Simulation summary

Q: What does r2SCAN+rVV10 give for one Cr atom on free-standing monolayer 1T-SnS2 with one S vacancy in the upper face (where it lands from below)?
A: The q_Bader(Cr) is 1.16 e, the Hirshfeld magnetic moment of Cr is 3.49 μ_B, the total magnetic moment is 4 μ_B, the nearest-neighbour Cr–S distance is 2.30 angstrom and the nearest-neighbour Cr–Sn distance is 2.77 angstrom.

Task: estimate the DFT-r2SCAN result for a substitutional Cr impurity at the Al site in scandium trialuminide (Al₃Sc) (#221).
Answer: Cr Bader charge -0.17 e, atomic magnetic moment of chromium 3.56 μ_B, V_rel 2.3 Å3, shortest Cr-Al interatomic distance 2.84 angstrom and shortest Cr-Sc interatomic distance 2.94 angstrom

Q: What does r2SCAN+rVV10 give for Cr adatom on free-standing 1L 1H-MoS₂ with a V_Mo + 3V_S defect complex of adjacent sites, cut from the upper face (where it lands from above)?
A: The q_Bader(Cr) is 0.95 e, the Hirshfeld magnetic moment of Cr is 2.73 μ_B, the total magnetic moment is 2 μ_B, the nearest-neighbour Cr–S distance is 2.26 angstrom and the nearest-neighbour Cr–Mo distance is 2.74 angstrom.

Q: What does r2SCAN on r2SCAN+rVV10 geometries give for a Cr atom (bonded to 6 C) of gaseous hexacarbonylchromium (Cr(CO)6) (isolated molecule)?
A: The ground-state partial charge on Cr from Bader analysis is 1.21 e and the Bader charge on Cr in the core-hole state, including the charge of the hole is 1.00 e.

Q: What does DFT-r2SCAN give for a substitutional Cr impurity at the Al site in copper dialuminide (CuAl₂) (#140)?
A: The Cr Bader charge is 0.40 e, the atomic magnetic moment of chromium is 3.47 μ_B, the V_rel is -0.7 Å3, the shortest Cr-Cu interatomic distance is 2.66 angstrom and the shortest Cr-Al interatomic distance is 2.68 angstrom.

Task: estimate the DFT-r2SCAN result for substitutional Cr solute on the Cu site at a coherent (111) twin boundary in copper (Cu) (#225).
Answer: Bader charge on Cr at the site closest to the fault plane 0.75 e, shortest interatomic distance from Cr at the site adjacent to the fault plane (closest site) 2.562 angstrom, Q_Bader(Cr), far from the fault 0.75 e, nearest-neighbor distance of Cr far from the fault 2.56 angstrom and relaxation volume at a bulk-like site far from the fault plane 3.9 Å3

Q: What does DFT-r2SCAN give for Cr substituting for Ru at the I2 intrinsic stacking fault on (0001) in ruthenium metal (Ru) (#194)?
A: The Bader charge on Cr at the site closest to the fault plane is 0.86 e, the shortest interatomic distance from Cr at the site adjacent to the fault plane (closest site) is 2.642 angstrom, the Q_Bader(Cr), far from the fault is 0.85 e, the nearest-neighbor distance of Cr far from the fault is 2.627 angstrom and the relaxation volume at a bulk-like site far from the fault plane is -0.9 Å3.

Task: estimate the r2SCAN+rVV10 result for Cr single atom + 2 V_Se (adjacent, both top layer) in free-standing 1H-WSe₂ monolayer (where it lands from above).
Answer: q_Bader(Cr) 0.66 e, Hirshfeld magnetic moment of Cr 3.96 μ_B, total magnetic moment 4 μ_B and nearest-neighbour Cr–W distance 2.63 angstrom